Simulation summary

Within DFT (r2SCAN), the neutral point defect V_In (site 1 of 3) in scandium indium gallium nitride (ScIn6GaN8) [C2/m] (32-atom cell) is found to have a mean radial displacement of the defect's first coordination shell (positive outward) of 0.128 Å and a displacement d_max of the most displaced host atom of 0.633 Å.
Within hybrid DFT (HSE06), LiScC2O6 [R-3] is found to have a calculated maximum gap around the Fermi energy of 6.013 eV and a calculated ε(lowest unoccupied) − ε(highest occupied) of 6.013 eV.
SnPtS2Te2 [Imm2] was studied in hybrid DFT (HSE06) (remark: doubtful: it includes the strain energy of another functional's geometry), where its formation enthalpy equals -0.32 eV per atom.
Within rMS-RPBEl, the point defect Ge_Sn in zinc indium tin oxide (ZnIn2SnO6) [R3] (1 in 7) (remark: doubtful: it includes the strain energy of another functional's geometry) is found to have a ΔE_sub of 0.07 eV.
The point defect Hf_Eu in europium iron silicide (EuFe2Si2) [I4/mmm] (1 in 5) was studied in DFT-PBEsol (remark: doubtful), where its ΔE_sub equals -0.08 eV.
Within r²SCAN+D3(BJ)-ATM, K2TlSbCl6 [R3] is found to have a calculated maximum gap around the Fermi energy of 2.940 eV and a calculated ε(lowest unoccupied) − ε(highest occupied) of 2.940 eV.
Within HSEsol, a (100) film of HgZnSe2 (about 11 Å thick ({10-10} on the underlying hexagonal axes), with S for the outermost Se) is found to have a calculated Eg (direct) of 1.767 eV.
niobium telluride (Nb2Te3) [P2_1/m] was studied in hybrid DFT (HSE06), where its calculated bandgap equals 0.00 eV.
intermetallic Mn6Fe6Co2Ni [Cm] was studied in hybrid DFT (HSE06) (remark: doubtful: it includes the strain energy of another functional's geometry), where its energy relative to the composition-weighted average of Mn2Fe2Ni and Mn2Fe2Co in their R3m forms equals 5.372 meV per atom.
The (100) facet of strontium palladium antimonide (SrPdSb) [I4_1md] (6.7 Å film) was studied in r²SCAN+SOC, where its calculated bandgap equals 0.00 eV.
A neutral Cu vacancy (next to 6 Cu and 8 Zr) in Zr4RhCu3 [R-3m] (32-atom cell) was studied in DFT-PBEsol, where its density of states within about 0.4 eV of the Fermi energy equals 0.906 states/eV per atom.
Within BEEF-vdW, alpha-NdB3O6 (remark: doubtful: it includes the strain energy of another functional's geometry) is found to have a formation enthalpy of -2.74 eV per atom.
Within DFT-PBEsol, intermetallic Ag5Cu [Amm2] is found to have a volume per atom of 15.9 Å^3/atom.
Within DFT (r2SCAN), the point defect Au_Pt (site 1 of 2) in intermetallic Ti6Pt7Al16 [Fm-3m] (1 in 7) is found to have a lattice parameter a of 12.19 Å, an average of the 8 shortest interatomic distances from the doping site of 2.575 Å and an atomic volume change ΔΩ/Ω0 of 0.782 %.
A neutral Te interstitial in Ga8Te3SeS4 [P1] (32-atom cell, from the pure elements) was studied in rVV10, where its formation energy equals 1.96 eV.
Within DFT-PBEsol, silver indium titanium sulfide (AgInTiS3) [Cmcm] is found to have a formation enthalpy of -0.79 eV per atom.